Relaxed structures from a DFT study of vanadium (V, which isn't a vacancy) on Al's site in Ga3AlAs4 (P-43m)

They can include metastable forms and reference structures, such as a clean host or a free molecule. Learned potentials proposed many of the starting structures, and made any amorphous part.

A periodic cell (Al5As24Ga18V, charge +2), relaxed in HSE06:
48
Lattice="-5.6712 -5.6712 5.6712 -5.6712 5.6712 5.6712 -5.6712 0 -11.3425" pbc="T T T"
As -7.039 -1.37 -9.971
Ga -8.519 0.056 -8.491
As -7.093 1.433 -7.071
Ga -8.483 -2.814 -5.717
Al -5.68 0.002 -5.649
Ga -8.498 2.836 -5.615
As -9.967 -4.279 -4.29
As -9.92 1.403 -4.255
As -7.095 -1.433 -4.249
As -4.249 1.419 -4.244
Ga -2.862 -0.042 -2.852
Ga -11.387 -2.811 -2.819
Ga -8.496 -0.011 -2.83
Ga -11.27 2.834 -2.823
Ga -5.674 2.822 -2.829
As -7.096 -4.254 -1.432
As -9.912 -1.434 -1.426
As -4.281 -1.409 -1.415
As -12.747 1.433 -1.435
As -7.09 1.411 -1.416
As -9.923 4.274 -1.397
Ga -8.507 -2.854 -0.002
Al -11.325 0.002 -0.019
Al -5.692 0 0.015
Ga -8.507 2.822 -0.002
As -12.733 -1.408 1.411
As -7.103 -1.434 1.425
As -9.922 1.41 1.413
As -4.273 1.434 1.431
As -7.092 4.274 1.395
Ga -5.629 -2.812 2.814
Ga -14.155 -0.043 2.847
Ga -8.52 -0.012 2.828
Ga -11.342 2.82 2.824
Ga -5.742 2.835 2.819
As -9.922 -1.432 4.249
As -4.243 -1.406 4.243
As -7.048 -4.282 4.291
As -7.093 1.403 4.251
As -4.316 4.312 4.308
Al -11.336 0.003 5.649
Ga -8.517 2.833 5.61
V -5.678 -5.654 5.679
Ga -8.532 -2.815 5.713
Al -5.671 0.007 5.669
As -7.1 -1.401 7.094
As -9.921 1.431 7.074
Ga -8.494 0.055 8.486

A periodic cell (Al5As24Ga18V, charge -2, net moment 4 μB), relaxed in HSE06:
48
Lattice="-5.6712 -5.6712 5.6712 -5.6712 5.6712 5.6712 -5.6712 0 -11.3425" pbc="T T T"
As -7.109 -1.428 -9.889
As -9.949 -1.447 -7.061
As -7.091 1.398 -7.118
Al -5.671 0.012 -5.707
Ga -8.513 2.847 -5.728
Ga -8.518 -2.863 -5.628
As -7.074 -1.385 -4.265
As -9.935 1.442 -4.266
As -9.884 -4.288 -4.227
Ga -11.298 -2.869 -2.859
Ga -8.519 0.02 -2.854
Ga -2.857 0.034 -2.869
Ga -5.675 -2.806 -2.824
Ga -14.159 -0.066 -2.836
Ga -11.395 2.829 -2.823
As -7.063 -4.23 -1.375
As -15.586 -1.393 -1.42
As -9.937 -1.388 -1.414
As -4.237 -1.41 -1.417
As -12.773 1.385 -1.392
As -7.084 1.431 -1.435
As -9.922 4.248 -1.427
Ga -8.504 -2.791 -0.002
Al -11.353 0.003 0.023
Al -5.661 0.018 -0.024
V -0.043 0.02 0.001
Ga -8.509 2.842 -0.003
As -9.949 -4.23 1.37
As -12.773 -1.418 1.42
As -7.077 -1.372 1.401
As -9.933 1.431 1.43
As -4.241 1.4 1.402
As -7.093 4.245 1.426
Ga -5.704 -2.851 2.835
Ga -11.338 -2.812 2.821
Ga -2.856 -0.06 2.841
Ga -8.496 0.025 2.847
Ga -5.615 2.847 2.841
Ga -14.157 0.034 2.861
As -7.13 -4.254 4.19
As -9.939 -1.383 4.26
As -7.08 1.443 4.264
Ga -8.498 -2.855 5.623
Al -11.346 0.011 5.705
Al -5.672 -0.01 5.671
Ga -8.508 2.842 5.726
As -7.061 -1.45 7.059
As -9.92 1.391 7.117

A periodic cell (Al5As24Ga18V, charge -4), relaxed in HSE06:
48
Lattice="-5.6712 -5.6712 5.6712 -5.6712 5.6712 5.6712 -5.6712 0 -11.3425" pbc="T T T"
As -9.931 -1.438 -7.079
As -7.05 1.406 -7.127
Al -11.333 -0.014 -5.679
Al -5.636 0.019 -5.685
Ga -8.493 2.819 -5.745
Ga -8.539 -2.856 -5.621
As -9.967 -4.341 -4.326
As -12.729 -1.436 -4.281
As -7.074 -1.355 -4.273
As -9.931 1.435 -4.275
Ga -11.267 -2.865 -2.892
Ga -5.663 -2.764 -2.846
Ga -14.154 -0.013 -2.842
Ga -8.506 0.029 -2.844
Ga -2.815 0.047 -2.824
Ga -11.386 2.837 -2.844
As -7.08 -4.221 -1.42
As -15.572 -1.401 -1.43
As -9.941 -1.362 -1.413
As -4.235 -1.406 -1.41
As -12.768 1.426 -1.394
As -7.066 1.441 -1.439
As -9.914 4.275 -1.442
Ga -8.492 -2.745 -0.015
Al -11.341 0.019 0.017
Al -5.661 0.016 -0.033
Ga -8.494 2.882 -0.015
As -9.899 -4.224 1.393
As -12.761 -1.408 1.393
As -7.056 -1.365 1.402
As -1.428 -1.407 1.417
As -9.921 1.446 1.411
As -4.239 1.424 1.382
As -7.082 4.272 1.422
Ga -11.325 -2.774 2.816
Ga -14.172 0.043 2.805
Ga -8.495 0.03 2.822
Ga -2.842 -0.011 2.825
Ga -5.614 2.835 2.835
Ga -5.721 -2.868 2.873
As -7.025 -4.332 4.31
As -9.926 -1.36 4.255
As -7.074 1.43 4.264
Ga -8.461 -2.851 5.604
Al -11.357 0.021 5.672
Ga -8.508 2.816 5.725
V -5.668 5.578 5.665
As -9.944 1.407 7.116

A periodic cell (Al5As24Ga18V, charge -4, net moment 4 μB), relaxed in HSE06:
48
Lattice="-5.6712 -5.6712 5.6712 -5.6712 5.6712 5.6712 -5.6712 0 -11.3425" pbc="T T T"
As -9.931 -1.442 -7.074
As -7.053 1.385 -7.139
As -9.893 4.225 -7.116
Al -5.63 0.028 -5.704
Ga -8.488 2.816 -5.745
V -11.33 5.627 -5.68
Ga -8.508 -2.839 -5.627
As -9.917 -4.247 -4.267
As -7.05 -1.352 -4.273
As -9.926 1.434 -4.277
Ga -11.284 -2.841 -2.863
Ga -5.67 -2.781 -2.829
Ga -14.165 -0.063 -2.834
Ga -8.499 0.036 -2.85
Ga -2.812 0.05 -2.837
Ga -11.39 2.823 -2.842
As -7.078 -4.217 -1.396
As -9.931 -1.355 -1.407
As -4.222 -1.407 -1.419
As -12.78 1.394 -1.394
As -7.063 1.451 -1.438
As -9.918 4.264 -1.445
Ga -8.496 -2.761 -0.008
Al -11.35 0.018 0.025
Al -5.65 0.017 -0.043
Ga -8.497 2.872 -0.013
As -9.914 -4.22 1.38
As -12.774 -1.407 1.4
As -7.064 -1.353 1.395
As -4.22 1.392 1.376
As -9.93 1.454 1.416
As -7.077 4.26 1.425
Ga -11.325 -2.784 2.806
Ga -2.828 -0.063 2.813
Ga -8.498 0.038 2.831
Ga -14.177 0.053 2.816
Ga -5.609 2.818 2.825
Ga -5.709 -2.843 2.85
As -7.081 -4.247 4.256
As -9.947 -1.353 4.256
As -7.074 1.432 4.264
Ga -8.49 -2.833 5.61
Al -11.365 0.027 5.689
Al -5.66 -0.017 5.661
Ga -8.511 2.816 5.726
As -7.056 -1.44 7.054
As -9.944 1.386 7.127
As -7.103 4.227 7.092

A periodic cell (Al5As24Ga18V, charge -3, net moment 5 μB), relaxed in HSE06:
48
Lattice="-5.6712 -5.6712 5.6712 -5.6712 5.6712 5.6712 -5.6712 0 -11.3425" pbc="T T T"
As -7.068 1.373 -7.131
As -9.932 4.222 -7.08
V -11.337 -5.654 -5.673
Al -5.647 0.017 -5.701
Ga -8.499 2.813 -5.739
Ga -8.517 -2.838 -5.626
As -7.065 -1.362 -4.258
As -9.934 1.433 -4.264
As -9.912 -4.238 -4.243
Ga -11.3 -2.843 -2.846
Ga -5.674 -2.797 -2.823
Ga -14.192 -0.08 -2.809
Ga -8.515 0.031 -2.842
Ga -2.821 0.041 -2.833
Ga -11.409 2.818 -2.833
As -7.083 -4.223 -1.389
As -9.935 -1.366 -1.396
As -4.228 -1.42 -1.414
As -12.793 1.382 -1.386
As -7.074 1.437 -1.427
As -9.926 4.243 -1.439
Ga -8.507 -2.781 0.002
Al -11.366 0.009 0.028
Al -5.653 0.008 -0.03
Ga -8.509 2.848 -0.004
As -9.932 -4.226 1.39
As -12.787 -1.42 1.411
As -7.078 -1.364 1.399
As -9.943 1.44 1.424
As -4.223 1.38 1.382
As -7.09 4.24 1.435
Ga -11.344 -2.801 2.819
Ga -5.713 -2.845 2.847
Ga -2.823 -0.082 2.804
Ga -14.189 0.043 2.829
Ga -8.504 0.032 2.838
Ga -5.61 2.812 2.828
As -7.103 -4.24 4.247
As -9.955 -1.362 4.255
As -4.269 -1.438 4.268
As -7.083 1.429 4.264
Ga -8.5 -2.833 5.622
Al -11.37 0.017 5.702
Al -5.672 -0.02 5.671
Ga -8.516 2.813 5.733
As -7.072 -1.439 7.072
As -9.945 1.375 7.13
As -7.084 4.227 7.071

A periodic cell (Al5As24Ga18V, charge -4, net moment 4 μB), relaxed in HSE06:
48
Lattice="-5.6712 -5.6712 5.6712 -5.6712 5.6712 5.6712 -5.6712 0 -11.3425" pbc="T T T"
As -7.073 1.371 -7.139
As -9.936 4.244 -7.075
V -11.343 -5.646 -5.667
Al -5.663 0.021 -5.706
Ga -8.492 2.824 -5.742
Ga -8.516 -2.835 -5.624
As -12.738 -1.437 -4.273
As -7.066 -1.363 -4.254
As -9.935 1.44 -4.268
As -9.902 -4.252 -4.238
Ga -11.295 -2.845 -2.848
Ga -5.683 -2.815 -2.825
Ga -14.18 -0.092 -2.811
Ga -8.522 0.043 -2.848
Ga -2.828 0.038 -2.843
Ga -11.403 2.836 -2.834
As -7.074 -4.222 -1.372
As -9.93 -1.37 -1.396
As -4.24 -1.426 -1.42
As -12.787 1.387 -1.392
As -7.076 1.432 -1.422
As -9.924 4.245 -1.427
Ga -8.508 -2.794 0.003
Al -11.369 0.007 0.02
Al -5.651 0.006 -0.021
Ga -8.512 2.828 -0.003
As -9.942 -4.226 1.38
As -12.773 -1.429 1.416
As -7.085 -1.367 1.401
As -9.948 1.437 1.424
As -4.226 1.385 1.385
As -7.092 4.239 1.42
Ga -11.338 -2.821 2.825
Ga -5.715 -2.844 2.843
Ga -2.835 -0.091 2.808
Ga -14.177 0.041 2.838
Ga -8.499 0.045 2.844
Ga -5.612 2.831 2.827
As -7.107 -4.252 4.237
As -9.953 -1.364 4.251
As -4.276 -1.437 4.274
As -7.08 1.436 4.264
Ga -8.496 -2.831 5.617
Al -11.352 0.02 5.708
Al -5.673 -0.021 5.671
Ga -8.522 2.821 5.731
As -9.935 1.373 7.134
As -7.09 4.242 7.073

A periodic cell (Al5As24Ga18V, charge +2), relaxed in DD-RSH-CAM:
48
Lattice="-5.6712 -5.6712 5.6712 -5.6712 5.6712 5.6712 -5.6712 0 -11.3425" pbc="T T T"
Ga -8.517 0.056 -8.491
As -7.091 1.431 -7.066
Ga -8.484 -2.816 -5.719
Al -5.681 0.002 -5.647
Ga -8.5 2.839 -5.615
As -9.971 -4.284 -4.294
As -7.095 -1.431 -4.252
As -9.922 1.399 -4.258
As -4.25 1.416 -4.245
Ga -2.86 -0.045 -2.85
Ga -11.389 -2.813 -2.82
Ga -8.496 -0.011 -2.829
Ga -11.27 2.836 -2.826
Ga -5.674 2.823 -2.829
As -9.915 -1.433 -1.425
As -4.286 -1.405 -1.412
As -12.744 1.432 -1.434
As -7.087 1.408 -1.412
As -9.927 4.277 -1.393
Ga -8.507 -2.855 -0.002
Al -11.324 0.003 -0.022
Al -5.693 0 0.018
Ga -8.507 2.824 -0.002
As -12.729 -1.404 1.407
As -7.1 -1.434 1.424
As -1.367 -1.367 1.368
As -9.925 1.408 1.41
As -4.276 1.432 1.43
As -7.088 4.277 1.392
Ga -5.627 -2.813 2.816
Ga -14.156 -0.046 2.846
Ga -8.519 -0.012 2.828
Ga -11.341 2.821 2.824
Ga -5.743 2.838 2.822
As -4.245 -1.402 4.246
As -12.766 1.415 4.24
As -7.044 -4.286 4.294
As -9.922 -1.431 4.251
As -7.09 1.4 4.253
As -4.318 4.315 4.311
Al -11.335 0.003 5.647
Ga -8.515 2.836 5.609
V -5.678 -5.654 5.679
Ga -8.53 -2.817 5.714
Al -5.671 0.007 5.669
As -7.098 -1.398 7.092
As -9.923 1.429 7.07
Ga -8.497 0.054 8.487

A periodic cell (Al5As24Ga18V, charge +2, net moment 2 μB), relaxed in DD-RSH-CAM:
48
Lattice="-5.6712 -5.6712 5.6712 -5.6712 5.6712 5.6712 -5.6712 0 -11.3425" pbc="T T T"
As -7.08 1.413 -7.083
As -9.935 4.254 -7.064
V -11.35 -5.651 -5.658
Ga -8.486 -2.815 -5.692
Al -5.662 0 -5.651
Ga -8.496 2.82 -5.656
As -9.91 -4.23 -4.256
As -7.085 -1.403 -4.255
As -9.918 1.409 -4.26
Ga -11.371 -2.824 -2.827
Ga -14.177 0.006 -2.834
Ga -8.503 -0.003 -2.834
Ga -2.85 -0.028 -2.839
Ga -11.298 2.825 -2.831
Ga -5.672 2.828 -2.83
As -7.096 -4.242 -1.427
As -9.919 -1.414 -1.424
As -4.274 -1.41 -1.408
As -12.752 1.432 -1.421
As -7.082 1.422 -1.406
As -9.929 4.278 -1.405
Ga -8.506 -2.845 -0.002
Al -11.331 -0.007 -0.01
Al -5.685 -0.008 0.007
Ga -8.507 2.83 -0.002
As -9.919 -4.241 1.422
As -12.74 -1.412 1.403
As -7.095 -1.414 1.422
As -9.931 1.42 1.404
As -4.266 1.433 1.416
As -7.086 4.277 1.402
Ga -5.645 -2.826 2.824
Ga -14.163 -0.031 2.834
Ga -8.513 -0.005 2.832
Ga -2.841 0.01 2.833
Ga -11.344 2.827 2.824
Ga -5.711 2.83 2.83
As -7.102 -4.234 4.257
As -9.931 -1.403 4.254
As -4.252 -1.393 4.253
As -7.093 1.409 4.253
Al -11.355 -0.001 5.65
Ga -8.523 2.814 5.646
Ga -8.527 -2.816 5.685
Al -5.672 0.009 5.67
As -7.093 -1.39 7.086
As -9.935 1.412 7.084
As -7.094 4.241 7.074

A periodic cell (Al5As24Ga18V, charge +1, net moment 1 μB), relaxed in DD-RSH-CAM:
48
Lattice="-5.6712 -5.6712 5.6712 -5.6712 5.6712 5.6712 -5.6712 0 -11.3425" pbc="T T T"
As -7.071 1.419 -7.089
Ga -8.482 -2.812 -5.706
Al -5.664 0.002 -5.669
Ga -8.497 2.822 -5.656
As -9.935 -4.225 -4.26
As -7.078 -1.415 -4.259
As -9.917 1.401 -4.26
As -12.74 4.232 -4.267
Ga -11.358 -2.803 -2.823
Ga -8.495 -0.007 -2.836
Ga -2.845 -0.026 -2.849
Ga -11.307 2.818 -2.83
Ga -5.671 2.83 -2.838
As -9.918 -1.411 -1.412
As -4.265 -1.414 -1.418
As -12.75 1.414 -1.419
As -7.083 1.413 -1.421
As -9.925 4.261 -1.415
Ga -8.504 -2.842 -0.008
Al -11.332 0.003 -0.006
Al -5.675 0.004 -0.006
Ga -8.503 2.833 -0.008
As -9.92 -4.252 1.414
As -12.744 -1.415 1.402
As -7.09 -1.412 1.398
As -9.922 1.414 1.406
As -4.258 1.417 1.407
As -7.083 4.261 1.403
Ga -5.651 -2.803 2.808
Ga -14.165 -0.026 2.832
Ga -8.512 -0.008 2.821
Ga -2.833 0.029 2.834
Ga -11.337 2.828 2.822
Ga -5.698 2.823 2.82
As -7.073 -4.227 4.247
As -9.931 -1.414 4.245
As -4.245 -1.402 4.244
As -12.761 1.418 4.241
As -7.09 1.401 4.245
As -4.282 4.247 4.266
Ga -8.517 2.817 5.638
V -5.679 -5.654 5.675
Ga -8.525 -2.812 5.688
Al -11.346 0.001 5.655
Al -5.669 0.007 5.665
As -7.093 -1.399 7.087
As -9.94 1.415 7.08
Ga -8.504 0.028 8.495

A periodic cell (Al5As24Ga18V, net moment 2 μB), relaxed in DD-RSH-CAM:
48
Lattice="-5.6712 -5.6712 5.6712 -5.6712 5.6712 5.6712 -5.6712 0 -11.3425" pbc="T T T"
As -7.077 1.41 -7.093
Ga -8.495 -2.82 -5.673
Al -5.664 0.002 -5.68
Ga -8.5 2.826 -5.679
As -7.075 -1.403 -4.26
As -9.926 1.417 -4.257
As -9.907 -4.229 -4.235
Ga -11.341 -2.818 -2.828
Ga -5.67 -2.833 -2.837
Ga -8.508 -0.001 -2.838
Ga -2.847 0.005 -2.847
Ga -11.343 2.827 -2.827
As -7.081 -4.251 -1.408
As -9.93 -1.401 -1.403
As -4.255 -1.415 -1.418
As -12.76 1.409 -1.407
As -7.087 1.417 -1.421
As -9.923 4.257 -1.419
Ga -8.507 -2.832 -0.003
Al -11.347 0.005 0.011
Al -5.671 0.005 -0.013
Ga -8.508 2.835 -0.002
As -9.933 -4.25 1.405
As -12.76 -1.416 1.415
As -7.085 -1.401 1.401
As -1.438 -1.438 1.434
As -9.927 1.416 1.417
As -4.257 1.409 1.405
As -7.091 4.257 1.416
Ga -11.344 -2.832 2.834
Ga -5.674 -2.819 2.824
Ga -14.168 0.006 2.843
Ga -8.507 0 2.836
Ga -2.847 -0.001 2.844
Ga -5.671 2.829 2.825
As -7.109 -4.229 4.233
As -4.243 4.241 4.241
As -9.94 -1.402 4.258
As -4.263 -1.41 4.263
As -7.087 1.416 4.254
V -5.677 -5.661 5.676
Ga -8.52 -2.821 5.669
Al -11.35 0.002 5.678
Al -5.672 0.008 5.671
Ga -8.517 2.824 5.672
As -7.082 -1.409 7.078
As -9.938 1.41 7.092
Ga -8.499 -0.002 8.498

A periodic cell (Al5As24Ga18V, charge -1, net moment 3 μB), relaxed in DD-RSH-CAM:
48
Lattice="-5.6712 -5.6712 5.6712 -5.6712 5.6712 5.6712 -5.6712 0 -11.3425" pbc="T T T"
As -7.062 1.405 -7.1
Al -5.656 0.004 -5.687
Ga -8.483 2.836 -5.712
Ga -8.51 -2.833 -5.648
As -9.922 -4.248 -4.27
As -7.075 -1.389 -4.265
As -9.932 1.449 -4.264
Ga -11.307 -2.84 -2.854
Ga -5.675 -2.816 -2.834
Ga -8.516 0.018 -2.849
Ga -2.83 0.048 -2.833
Ga -11.374 2.83 -2.808
As -15.496 -1.436 -1.515
As -7.076 -4.243 -1.402
As -9.934 -1.39 -1.41
As -4.247 -1.406 -1.426
As -12.76 1.397 -1.39
As -7.084 1.425 -1.425
As -9.913 4.262 -1.427
Ga -8.506 -2.812 -0.004
Al -11.349 0 0.02
Al -5.668 0.005 -0.02
Ga -8.509 2.842 -0.003
As -9.934 -4.24 1.397
As -12.768 -1.411 1.424
As -7.081 -1.39 1.405
As -9.931 1.424 1.421
As -4.254 1.405 1.389
As -7.103 4.259 1.423
As -1.546 -1.468 1.537
Ga -11.339 -2.818 2.83
Ga -5.701 -2.836 2.844
Ga -14.182 0.048 2.828
Ga -8.498 0.018 2.844
Ga -5.637 2.841 2.812
Ga -2.896 -0.001 2.89
As -7.079 -4.25 4.256
As -9.935 -1.392 4.26
As -4.292 -1.419 4.291
As -7.08 1.449 4.259
Ga -8.497 -2.839 5.637
Al -11.359 -0.003 5.684
Al -5.674 0.02 5.673
Ga -8.541 2.825 5.7
V -5.69 5.513 5.691
As -7.054 -1.422 7.052
As -9.955 1.397 7.097
Ga -8.454 -0.007 8.454

A periodic cell (Al5As24Ga18V, charge -2, net moment 4 μB), relaxed in DD-RSH-CAM:
48
Lattice="-5.6712 -5.6712 5.6712 -5.6712 5.6712 5.6712 -5.6712 0 -11.3425" pbc="T T T"
As -9.941 -1.447 -7.065
As -7.091 1.391 -7.115
As -9.918 4.238 -7.065
Al -5.672 0.001 -5.706
Ga -8.507 2.81 -5.705
Ga -8.511 -2.867 -5.632
As -12.73 -1.446 -4.273
As -7.067 -1.392 -4.268
As -9.934 1.413 -4.259
As -9.853 -4.269 -4.176
As -12.739 4.232 -4.246
Ga -2.889 -0.002 -2.902
Ga -11.305 -2.864 -2.838
Ga -5.671 -2.805 -2.824
Ga -14.167 -0.056 -2.816
Ga -8.507 0.003 -2.845
Ga -11.377 2.809 -2.828
As -7.064 -4.237 -1.374
As -9.943 -1.378 -1.403
As -4.239 -1.412 -1.405
As -12.763 1.388 -1.388
As -7.081 1.431 -1.438
As -9.926 4.241 -1.417
Ga -8.509 -2.787 -0.003
Al -11.344 0.006 0.036
Al -5.67 0.019 -0.038
Ga -8.498 2.85 0.002
As -9.958 -4.245 1.36
As -12.769 -1.418 1.413
As -7.077 -1.358 1.387
As -9.926 1.429 1.428
As -4.249 1.395 1.397
As -7.07 4.248 1.427
Ga -11.334 -2.806 2.82
Ga -5.697 -2.826 2.815
Ga -2.839 -0.055 2.821
Ga -8.507 0.007 2.845
Ga -14.134 0.005 2.888
Ga -5.622 2.824 2.851
As -7.221 -4.18 4.121
As -9.961 -1.37 4.27
As -7.08 1.418 4.264
V -5.726 -5.533 5.623
Ga -8.527 -2.825 5.646
Al -11.349 0.021 5.706
Al -5.671 -0.009 5.668
Ga -8.494 2.823 5.719
As -9.919 1.395 7.125

A periodic cell (Al5As24Ga18V, charge -4), relaxed in DD-RSH-CAM:
48
Lattice="-5.6712 -5.6712 5.6712 -5.6712 5.6712 5.6712 -5.6712 0 -11.3425" pbc="T T T"
As -9.932 -1.431 -7.077
As -7.046 1.405 -7.122
Al -11.331 -0.002 -5.681
Al -5.634 0.013 -5.692
Ga -8.499 2.813 -5.744
Ga -8.527 -2.853 -5.633
As -9.942 -4.306 -4.298
As -7.068 -1.361 -4.285
As -9.931 1.427 -4.275
Ga -11.276 -2.854 -2.88
Ga -5.664 -2.764 -2.844
Ga -14.153 -0.016 -2.846
Ga -8.503 0.017 -2.847
Ga -2.823 0.044 -2.84
Ga -11.389 2.825 -2.85
As -7.065 -4.23 -1.413
As -15.568 -1.408 -1.436
As -9.944 -1.363 -1.408
As -4.23 -1.4 -1.414
As -12.762 1.411 -1.39
As -7.069 1.444 -1.44
As -9.921 4.274 -1.445
Ga -8.492 -2.757 -0.015
Al -11.337 0.015 0.029
Al -5.666 0.012 -0.045
Ga -8.492 2.894 -0.015
As -9.912 -4.232 1.386
As -12.768 -1.403 1.394
As -7.057 -1.364 1.397
As -1.434 -1.415 1.423
As -9.916 1.447 1.409
As -4.244 1.41 1.376
As -7.072 4.272 1.426
Ga -11.323 -2.77 2.813
Ga -14.165 0.043 2.821
Ga -8.499 0.019 2.828
Ga -2.842 -0.012 2.83
Ga -5.609 2.822 2.839
Ga -5.717 -2.857 2.864
As -7.053 -4.3 4.284
As -9.934 -1.365 4.269
As -7.071 1.424 4.265
Ga -8.473 -2.85 5.616
Al -11.359 0.018 5.679
Ga -8.505 2.811 5.724
V -5.668 5.611 5.666
As -7.053 -1.428 7.055
As -9.948 1.406 7.116

A periodic cell (Al5As24Ga18V, charge -4, net moment 4 μB), relaxed in DD-RSH-CAM:
48
Lattice="-5.6712 -5.6712 5.6712 -5.6712 5.6712 5.6712 -5.6712 0 -11.3425" pbc="T T T"
As -7.11 -1.405 -9.901
As -9.938 -1.43 -7.066
As -7.045 1.381 -7.107
Al -5.63 0.003 -5.687
Ga -8.468 2.787 -5.701
Ga -8.523 -2.857 -5.636
As -12.706 -1.431 -4.301
As -7.067 -1.374 -4.282
As -9.944 1.435 -4.265
As -9.938 -4.246 -4.229
Ga -14.125 -0.025 -2.876
Ga -8.502 0.024 -2.853
Ga -11.303 -2.826 -2.83
Ga -5.664 -2.786 -2.846
Ga -2.834 0.045 -2.846
Ga -11.381 2.842 -2.835
As -15.472 -1.521 -1.523
As -7.062 -4.223 -1.404
As -9.929 -1.361 -1.4
As -4.232 -1.402 -1.423
As -12.767 1.403 -1.394
As -7.068 1.441 -1.44
As -9.915 4.267 -1.434
Ga -8.492 -2.78 -0.009
Al -11.336 0.023 0.026
Al -5.667 0.002 -0.05
Ga -8.483 2.878 -0.014
As -9.927 -4.231 1.378
As -12.768 -1.391 1.399
As -7.061 -1.368 1.401
As -9.912 1.449 1.409
As -4.251 1.387 1.376
As -7.071 4.282 1.424
Ga -11.327 -2.788 2.809
Ga -14.168 0.048 2.837
Ga -8.499 0.019 2.832
Ga -2.852 -0.027 2.843
Ga -5.645 2.802 2.813
Ga -5.701 -2.842 2.857
As -7.135 -4.214 4.258
As -9.955 -1.355 4.263
As -7.083 1.43 4.272
Ga -8.527 -2.806 5.641
V -5.612 5.595 5.573
Al -11.357 0.031 5.685
Al -5.657 0.005 5.656
Ga -8.507 2.84 5.717
As -9.94 1.405 7.116

A periodic cell (Al5As24Ga18V, charge -3, net moment 5 μB), relaxed in DD-RSH-CAM:
48
Lattice="-5.6712 -5.6712 5.6712 -5.6712 5.6712 5.6712 -5.6712 0 -11.3425" pbc="T T T"
As -7.089 -1.417 -9.915
As -9.944 -1.421 -7.067
As -7.047 1.369 -7.109
As -9.825 4.137 -7.144
Al -5.644 -0.007 -5.688
Ga -8.464 2.768 -5.692
Ga -8.526 -2.843 -5.63
As -12.729 -1.421 -4.276
As -7.069 -1.385 -4.265
As -9.945 1.422 -4.251
As -9.938 -4.245 -4.226
Ga -11.312 -2.824 -2.825
Ga -5.674 -2.816 -2.833
Ga -14.159 -0.045 -2.841
Ga -8.512 0.014 -2.844
Ga -2.842 0.038 -2.836
Ga -11.387 2.833 -2.824
As -7.081 -4.238 -1.395
As -9.936 -1.373 -1.391
As -4.237 -1.422 -1.414
As -12.779 1.397 -1.384
As -7.078 1.427 -1.425
As -9.92 4.246 -1.425
Ga -8.509 -2.808 -0.001
Al -11.358 0.011 0.028
Al -5.662 0.001 -0.036
Ga -8.492 2.852 0
As -9.943 -4.243 1.389
As -12.779 -1.413 1.412
As -7.079 -1.374 1.394
As -9.929 1.435 1.415
As -4.248 1.382 1.386
As -7.078 4.264 1.438
Ga -11.341 -2.814 2.823
Ga -5.708 -2.826 2.846
Ga -2.837 -0.051 2.833
Ga -14.187 0.037 2.838
Ga -8.507 0.018 2.842
Ga -5.644 2.797 2.824
As -7.177 -4.168 4.239
As -9.977 -1.357 4.264
As -7.09 1.423 4.274
Ga -8.552 -2.783 5.655
Al -11.367 0.03 5.702
Al -5.669 -0.005 5.667
Ga -8.511 2.831 5.727
As -9.949 1.396 7.127
V -11.317 -0.016 11.22

A periodic cell (Al5As24Ga18V, charge -4, net moment 4 μB), relaxed in DD-RSH-CAM with forces of up to 0.11 eV/Å left:
48
Lattice="-5.6712 -5.6712 5.6712 -5.6712 5.6712 5.6712 -5.6712 0 -11.3425" pbc="T T T"
As -7.087 1.387 -7.132
Ga -8.475 -2.786 -5.653
Al -11.341 -0.009 -5.667
Al -5.669 0.025 -5.716
Ga -8.513 2.839 -5.734
V -11.249 -5.616 -5.57
As -7.051 -1.348 -4.261
As -9.942 1.442 -4.27
As -4.283 1.425 -4.291
As -9.81 -4.131 -4.144
Ga -8.526 0.03 -2.853
Ga -2.846 0.034 -2.854
Ga -11.318 -2.789 -2.802
Ga -5.687 -2.826 -2.836
Ga -14.178 -0.072 -2.831
Ga -11.4 2.844 -2.847
As -7.054 -4.237 -1.366
As -9.926 -1.355 -1.369
As -4.249 -1.43 -1.423
As -12.776 1.386 -1.396
As -7.088 1.423 -1.418
As -9.947 4.255 -1.439
Ga -8.504 -2.823 0.009
Al -11.364 0.018 0.032
Al -5.665 -0.005 -0.028
Ga -8.524 2.833 -0.014
As -12.778 -1.425 1.404
As -7.076 -1.388 1.403
As -9.937 1.435 1.427
As -4.244 1.379 1.371
As -7.098 4.239 1.413
Ga -5.705 -2.851 2.842
Ga -11.342 -2.837 2.828
Ga -2.849 -0.074 2.814
Ga -8.5 0.025 2.84
Ga -5.647 2.797 2.794
Ga -14.147 0.024 2.868
As -7.1 -4.282 4.23
As -4.282 4.218 4.206
As -9.942 -1.394 4.256
As -4.288 -1.418 4.275
As -7.082 1.421 4.261
Ga -8.492 -2.848 5.624
Al -11.347 -0.006 5.697
Ga -8.548 2.79 5.698
As -7.065 -1.42 7.058
As -9.951 1.37 7.116
As -7.143 4.214 7.063
